Simulation summary

cubic yttrium boride (YB12) (space group No. 225), (001) face, 11.2 Å thin film / LDA (remark: doubtful: it includes the strain energy of another functional's geometry) / surface energy σ 3.9 J/m^2